Formula & Space group & Case & Theory & Remark & Result & experimental value \\
\hline
BaGe4O9 & P-6c2 & - & r2SCAN & - & mass density 4.78 g/cm3; energy relative to competing phases 22 meV atom⁻¹; E_coh 5.16 eV atom⁻¹ & BaGe4O9 (hexagonal): density 5.09 g/cm³ \\
Ti8Nb3SbO26 & P1 & - & r2SCAN & - & net magnetic moment μ 0.00 Bohr magnetons per atom & - \\
ZrPt2Cu & Pmmn & - & r2SCAN & - & mass density 14.40 g/cm3; energy relative to competing phases -24 meV atom⁻¹; E_coh 6.12 eV atom⁻¹; total DOS at the Fermi energy 0.35 per eV per atom & - \\
LiGdHg16Be2Se20 & P-4 & - & HSEsol & - & volume 26.8 Å3/atom & - \\
PtHf7V8W4O48 & P1 & (010) surface & r2SCAN & - & adsorption energy of H2O at a cation site -1.15 eV; adsorption energy of NH3 at a cation site -1.49 eV; ΔΔE_ads(H2O − NH3) at a metal/metalloid ion site 0.34 eV & - \\
AgAu2In3O6 & C2/m & - & r²SCAN+rVV10 & - & enthalpy of formation -1.23 eV atom⁻¹ & - \\
Zr3SiC & Cmcm & - & r2SCAN & - & enthalpy of formation -0.88 eV atom⁻¹ & - \\
orthorhombic Fe3B(010) surface & Pnma & - & r2SCAN & - & specific surface energy 2.83 J m-2 & - \\
Sr12GdBi10Cu12ScS36 & Pm & (11-1) surface & r2SCAN & perhaps lowered by a distortion & specific surface energy 0.51 J m-2 & - \\
NaIr5P3 & P4/nmm & - & r2SCAN & - & net magnetic moment μ 0.00 Bohr magnetons per atom & - \\
Sr2ZrSiO6 & Fm-3m & - & r2SCAN & - & clamped-ion permittivity ε∞ computed with the r2SCAN functional 4.03 & - \\
AuTaO4 & Cmmm & - & HSE06 & - & calculated band gap 2.62 eV & - \\
CuAlTe2 & P2_1/c & carriers: holes & HSE06 with spin-orbit coupling where it matters, averaged at 300 K & - & HSE06 mean hole effective mass mh* 0.67 mₑ & - \\
Pb3Cd2S3F4(001) surface & C2 & - & r2SCAN & - & specific surface energy 0.40 J m-2 & - \\
Na3MoO5 & P4/nmm & - & r²SCAN+U & the magnetic order is undecided & net magnetic moment μ 0.11 Bohr magnetons per atom & - \\
Ba3Cu2Sc2O5Te2 & I4/mmm & (101) surface & r2SCAN & - & specific surface energy 0.72 J m-2 & - \\